Q: What does r2SCAN give for a ScFe₆Sn₆(101̄1) slab (space group P6/mmm, No. 191) (terminated by 2 Sn over 3 Fe)?
A: The perpendicular relaxation of the outermost tin atoms away from the slab's central plane is 0.12 Å.

Task: estimate the r2SCAN+rVV10 result for a Ba₂SnTe₅(011) slab (space group Pnma, No. 62) (terminated by Ba over 2 Te).
Answer: perpendicular relaxation of the outermost barium atoms away from the slab's central plane -0.37 Å

Task: estimate the r2SCAN result for a TaRh₂(013) slab (space group Pnma, No. 62) (terminated by TaRh₂ over TaRh₂).
Answer: perpendicular relaxation of the outermost tantalum atoms away from the slab's central plane -0.16 Å

Q: What does r2SCAN+U give for a La₃MoO₇(010) slab (space group P2₁2₁2₁, No. 19) (terminated by O over O (out of 3 O), half a plane of La₂Mo₂, 2 O (out of 3 O), La₄O₆, O, 3 O and La₂Mo₂)?
A: The perpendicular relaxation of the outermost oxygen atoms away from the slab's central plane is 0.00 Å.